Computed values

Calculations on Zr3B4 (Immm, orthorhombic) with r2SCAN+D3(BJ)-ATM yield a D(E) averaged from about 0.2 eV below to about 0.2 eV above EF of 0.435 states/eV per atom.

Calculations on Zr2MoCu (Fm-3m, cubic) with DFT-HSE06 yield a D(E) averaged from about 0.2 eV below to about 0.2 eV above EF of 0.578 states/eV per atom and an average band velocity magnitude at EF of 4.844 10⁵ m/s.

With DFT-PBEsol, we obtain for ReAgF6 (R-3, rhombohedral) a D(E) averaged from about 0.2 eV below to about 0.2 eV above EF of 0.885 states/eV per atom, a spin polarization around the Fermi energy of 100 % and a largest single-site spin moment (m_max) of 1.096 Bohr magnetons.

Calculations on GaSb3STe5 (R3m) (at 2 GPa) with DFT-r2SCAN yield a D(E) averaged from about 0.2 eV below to about 0.2 eV above EF of 0.120 states/eV per atom.

With DFT-HSE06, we obtain for Ca2Pt3Zn (R-3m) a D(E) averaged from about 0.2 eV below to about 0.2 eV above EF of 0.265 states/eV per atom, a Hill shear modulus of 52.48 GPa, a Young's modulus E in the Hill approximation of 136.9 GPa, an elastic constant C11 of 212.8 GPa, an elastic constant C12 of 71.81 GPa and an elastic constant C13 of 70.93 GPa.

With DFT-HSE06, we obtain for Au5Ag (Cmmm, orthorhombic) (uniaxial strain ε = -0.5% along [010]) a D(E) averaged from about 0.2 eV below to about 0.2 eV above EF of 0.227 states/eV per atom.

With optB86b-vdW, we obtain for ZnLaSn (P4/nmm, tetragonal) a D(E) averaged from about 0.2 eV below to about 0.2 eV above EF of 0.561 states/eV per atom.

With DFT-r2SCAN, we obtain for V2Zn5Fe (C222, orthorhombic) (fixed V2AlZn5 cell) a D(E) averaged from about 0.2 eV below to about 0.2 eV above EF of 0.770 states/eV per atom, a spin polarization around the Fermi energy of 18.62 % and a largest single-site spin moment (m_max) of 2.891 Bohr magnetons.

Calculations on NbMoS3Se (P3m1, trigonal) (+1.5% [11-20] uniaxial strain, lateral dimensions fixed) with HSE06+D3(BJ) yield a D(E) averaged from about 0.2 eV below to about 0.2 eV above EF of 0.370 states/eV per atom, a ΔE vs. the undeformed cell of 2.778 meV per atom and a tension-positive uniaxial stress of 3.162 GPa.

With DFT-PBEsol, we obtain for Mg2HfZrRh4 (P4/mmm, tetragonal) a D(E) averaged from about 0.2 eV below to about 0.2 eV above EF of 0.274 states/eV per atom, a Hill shear modulus of 70.18 GPa, a Young's modulus E in the Hill approximation of 185.0 GPa, an elastic constant C11 of 267.0 GPa, an elastic constant C12 of 108.4 GPa and an elastic constant C13 of 131.2 GPa.

With vdW-DF3-opt2, we obtain for YAu2In2 (I4/mmm, tetragonal) a D(E) averaged from about 0.2 eV below to about 0.2 eV above EF of 0.472 states/eV per atom.

Calculations on WIr4Al3 (P4/mmm, tetragonal) (fixed WCu4Al3 cell) with DFT-r2SCAN yield a D(E) averaged from about 0.2 eV below to about 0.2 eV above EF of 0.270 states/eV per atom.